When antimony on the selenium site (site 2 of 7) in W4Se7Te (space group P3m1, trigonal) (1 in 21) is calculated with PBE+D3(BJ) (remark: doubtful), the net spin moment of the cell is 0.499 μB and the largest spin moment on one atom is 0.058 μB.
We ran revPBE on manganese on the titanium site in Ti3Al (space group P6_3/mmc, hexagonal) (1 in 18) (remark: doubtful: the moment doesn't fit the electron count, so bands are partly filled on this k-mesh) and found that its net spin moment of the cell is 2.131 μB and its largest spin moment on one atom is 2.414 μB.
When a neutral vacancy on the potassium sublattice in cubic perovskite KMgF3 (40-atom cell) is calculated with r2SCAN meta-GGA, the net spin moment of the cell is 0.987 μB and the largest spin moment on one atom is 0.041 μB.
We ran r2SCAN meta-GGA on indium on the zirconium site in HfZrS4 (space group P2_1/m, monoclinic) (1 in 4) and found that its net spin moment of the cell is 0.958 μB and its largest spin moment on one atom is 0.254 μB.
We ran r2SCAN meta-GGA on indium on the calcium site in anhydrite (CaSO4) (1 in 8) and found that its net spin moment of the cell is 1 μB.
We ran RPBE on nitrogen on the oxygen site (next to 1 Fe) in La3FeO6 (space group R3, rhombohedral) (16.7% N) and found that its net spin moment of the cell is 4 μB and its largest spin moment on one atom is 3.124 μB.
We ran vdW-DF-C09 on scandium on the tungsten site (next to 6 Se) in WSeTe (space group P-6m2, hexagonal) (1 in 8) (remark: doubtful) and found that its net spin moment of the cell is 0.252 μB and its largest spin moment on one atom is 0.058 μB.
When nitrogen on the oxygen site (site 4 of 4) in HfZrO4 (space group P2_1/m, monoclinic) (12.5% N) is calculated with RPBE, the net spin moment of the cell is 1 μB and the largest spin moment on one atom is 0.223 μB.
We ran PBE+D3 on antimony on the silicon site in Cs2SiF6 (space group Fm-3m, cubic) (1 in 4) and found that its net spin moment of the cell is 1 μB and its largest spin moment on one atom is 0.159 μB.
When V substituting for Al in α-Al2O3 (space group R-3c) (1 in 16) is calculated with mBJ, the net spin moment of the cell is 2 μB and the largest spin moment on one atom is 1.775 μB.
We ran r2SCAN meta-GGA on a neutral Sr vacancy in SrSe (space group Fm-3m) (32-atom cell) (remark: doubtful: the moment doesn't fit the electron count, so bands are partly filled on this k-mesh) and found that its net spin moment of the cell is 1.778 μB and its largest spin moment on one atom is 0.128 μB.
We ran DFT (PBE) on bismuth on the tellurium site (site 3 of 4) in WMoTe4 (space group P-3m1, trigonal) (1 in 24) (remark: doubtful) and found that its net spin moment of the cell is 0.000 μB and its largest spin moment on one atom is 0.000 μB.